| crystal | symmetry | functional | result |
|---|---|---|---|
| Sn4Zn3MgAs8 | P1, no. 1 | DFT (PBEsol) | shear modulus (Hill average) 27.84 GPa; Young's modulus (Hill average) 71.92 GPa; Poisson's ratio (Hill average) 0.292; longitudinal speed of sound in a polycrystal 4.248 km/s; transverse speed of sound in a polycrystal 2.303 km/s; elastic Debye temperature 259.6 K |
| Cd2In3GaO8 | R-3m | PET-OMAD-S (machine-learned potential) | shear modulus (Hill average) 39.07 GPa; Young's modulus (Hill average) 107.4 GPa; elastic constant C11 210.0 GPa; elastic constant C12 130.6 GPa; elastic constant C13 98.22 GPa; elastic constant C33 209.4 GPa |
| CuNi2Ti | I-4m2, no. 119 | SevenNet-l3i5 (machine-learned potential) | shear modulus (Hill average) 55.51 GPa; Young's modulus (Hill average) 150.4 GPa; elastic constant C11 209.8 GPa; elastic constant C12 149.5 GPa; elastic constant C13 150.7 GPa; elastic constant C33 240.7 GPa |
| Ni2HfLa | Amm2, no. 38 | MACE-MPA-0 (machine-learned potential) | shear modulus (Hill average) 22.30 GPa; Young's modulus (Hill average) 60.34 GPa; Poisson's ratio (Hill average) 0.353; longitudinal speed of sound in a polycrystal 3.258 km/s; transverse speed of sound in a polycrystal 1.553 km/s; elastic Debye temperature 193.1 K |